DFT results

Crystal & Symmetry & Case & Functional & Volume per atom [Å³/atom] \\
\hline
CuFeSc₂O₅ (copper iron scandium oxide) & P6̄m2, hexagonal & - & r2SCAN+U & 12.0 \\
Fe1 Ga2 Rh3 Ti1 Zn1 & Pmm2, orthorhombic & - & DFT (r2SCAN) & 13.5 \\
YNbF₆ (yttrium niobium fluoride) & R3̄m, rhombohedral & - & DFT (r2SCAN) & 16.6 \\
CaMgRh2O5 & P21/m & - & DFT (r2SCAN) & 10.6 \\
Li₂Ti₂VN₅ (lithium titanium vanadium nitride) & P1̄, triclinic & - & DFT (r2SCAN) & 10.8 \\
Ge1 K3 Ni3 O17 Ta3 & P3m1, trigonal & - & DFT (r2SCAN) & 11.0 \\
PtCu₂P₂ (platinum copper phosphide) & P1̄, triclinic & - & r2SCAN+rVV10 & 14.0 \\
Ta₃AgSi (tantalum silver silicide) & C2, monoclinic & - & DFT (r2SCAN) & 17.1 \\
WCuSi (tungsten copper silicide) & Pbcm, orthorhombic & - & DFT (r2SCAN) & 13.3 \\
As1 Cu1 Fe1 I1 & C2/m, monoclinic & - & r2SCAN+rVV10 & 21.9 \\
Ni₂Ga₂O₅ (nickel gallium oxide) & C2/m, monoclinic & - & r2SCAN+U & 9.9 \\
Li4Hf2TiS6 & P21/m & no spin & DFT (r2SCAN) & 16.4 \\
S1 Sc3 Se3 & Cm, monoclinic & - & r2SCAN+rVV10 & 22.5 \\
MnAl₃C₃ (manganese aluminum carbide) & R3m, rhombohedral & - & DFT (r2SCAN) & 11.5 \\
HfTi₅Cr₆Ge₆ (hafnium titanium chromium germanide) & P2₁/m, monoclinic & - & DFT (r2SCAN) & 15.5 \\
CaNiScO₄ (calcium nickel scandium oxide) & Pc, monoclinic & - & r2SCAN+U & 10.8 \\
HfZr₂N₄ (hafnium zirconium nitride) & Pnma, orthorhombic & - & DFT (r2SCAN) & 12.7 \\
Ni-Pd-Au compound NiPd₄Au₆ & C2/m, monoclinic & - & DFT (r2SCAN) & 16.0 \\
Mn(O2)(OH)2·4H2O & C2/c & - & r2SCAN+U+rVV10 & 8.2 \\
Sc₂WTe₅ (scandium tungsten telluride) & P1̄, triclinic & - & r2SCAN+rVV10 & 28.6 \\
B1 Cr1 Mn1 O4 & Pnma, orthorhombic & - & hybrid DFT (HSE06) & 9.3 \\
Ba2LaRuNb4O15 & P4/mbm & - & DFT (r2SCAN) & 13.6 \\
ordered Cd₀.₄Zn₀.₆O & P3m1, trigonal & - & DFT (r2SCAN) & 12.3 \\
Pd₅Hg₃Cd₅S₃ (palladium mercury cadmium sulfide) & Pmmm, orthorhombic & - & r2SCAN+rVV10 & 18.6 \\